Computed values

Compound & Symmetry & Functional & Elastic tensor component C11 [GPa] & Elastic tensor component C12 [GPa] & Elastic tensor component C13 [GPa] & Elastic tensor component C33 [GPa] & Elastic tensor component C44 [GPa] & Elastic tensor component C66 [GPa] \\
\hline
YCu4P3 & P4/nmm & r2SCAN meta-GGA & 146 & 103 & 106 & 179 & 69.2 & 73.2 \\